Within r2SCAN, platinum substituting for titanium in tetragonal perovskite BaTiO3 (remark: the perfect host is probably unstable at 0 K) is found to have a Bader charge of the Pt atom (defect charge +3) of 2.04 e, a Bader charge of the Pt atom (defect charge +2) of 1.93 e, a Bader charge of the Pt atom (defect charge +1) of 1.78 e, a Bader charge of the Pt atom (defect charge 0) of 1.61 e, a Bader charge of the Pt atom (defect charge -1) of 1.32 e and a Bader charge of the Pt atom (defect charge -2) of 0.99 e.